Computed values

- NpI4Cl in I4/m, tetragonal: r2SCAN+rVV10 computed band gap 0.53 eV
- CrPdPt4 in Pmmm, orthorhombic: r2SCAN states at the Fermi level 1.28 per eV per atom
- Tl2CeGeSe4 in P2/m: r2SCAN+rVV10 formation energy -0.91 eV/atom
- MnAu2I4 in I-42m: r2SCAN+U+rVV10 energy above hull 138 meV/atom, density 6.55 g/cm³, formation energy with spin-orbit coupling -0.213 eV/atom
- Mg4Ag3Au in R-3m, rhombohedral: r2SCAN colour CIELAB (L*) 92, colour CIELAB (a*) -4, colour CIELAB (b*) -3, colour CIELAB (C*) 5
- Pb6BiSb2I3 in C2/m: r2SCAN+rVV10 quadrupole coupling size (Sb) 63.4 MHz, highest NQR line (Sb) 19.0 MHz
- Sc3Cu2Au in P4/mmm: r2SCAN bulk modulus 102 GPa
- C13H8Cl2N6O2 in P-1: r2SCAN+rVV10 nearest neighbours (H–N) 1.02 Å, nearest neighbours (C–H) 1.08 Å, nearest neighbours (O–N) 1.22 Å, nearest neighbours (N–N) 1.28 Å, nearest neighbours (C–N) 1.33 Å, nearest neighbours (C–C) 1.37 Å
- C2H7FeO8P in P21/c, monoclinic: r2SCAN+U+rVV10 shifted to the HSE06 gap refractive index at 589 nm (at 29° from a) 1.60, refractive index at 589 nm (along b) 1.71, refractive index at 589 nm (at 47° from c) 1.74
- Ti3NbSb in P-1: r2SCAN mean Bader basin volume (Ti) 13.9 Å³, mean Bader basin volume (Nb) 21.0 Å³, mean Bader basin volume (Sb) 27.5 Å³
- LiAl5Se8 in P-42m, tetragonal: r2SCAN+rVV10 energy above hull 12 meV/atom, cohesive energy 4.05 eV/atom, density 3.81 g/cm³
- Sn3TeSe6 in P21/m, monoclinic, 119Sn Mössbauer spectrum: r2SCAN+rVV10 mean isomer shift against CaSnO3 or SnO2 2.79 mm/s
- Sc3PtGa2AlGe2 in Amm2, orthorhombic: r2SCAN mean Bader basin volume (Sc) 11.6 Å³, mean Bader basin volume (Pt) 28.0 Å³, mean Bader basin volume (Ga) 16.6 Å³, mean Bader basin volume (Al) 8.0 Å³, mean Bader basin volume (Ge) 26.4 Å³
- Sc2Ni3Ru in P63/mmc, hexagonal: r2SCAN magnetic moment 0.08 μB/atom
- Tl3Y2NpTe6 in C2/m, monoclinic: r2SCAN+rVV10 computed band gap 0.94 eV
- Ir2FeAl in P4/mmm: r2SCAN site moments (Ir) 0.53 μB, site moments (Fe) 3.42 μB